Computed values

compound	symmetry	system	method	remark	γ_surf [J/m²]
In3GaAl2N6	C2	(100) surface, 9.9 Å film	rev-vdW-DF2	doubtful: it includes the strain energy of another functional's geometry	1.9
NiPt6Mn2(001) surface	No. 69	17.4 Å slab	HSE06	not the ground state; doubtful: it includes the strain energy of another functional's geometry	1.9
AlZnNi4Zr2(10-10) surface	No. 164	7.0 Å slab	HSE06	doubtful: it includes the strain energy of another functional's geometry	2.3
GdRu2B2	Fddd	(001) surface, 9.7 Å film	HSE06	doubtful: it includes the strain energy of another functional's geometry	2.2